Simulation summary

We ran r2SCAN on cubic double perovskite Sr2CrWO6 and found that its volume is 12.0 Å³/atom.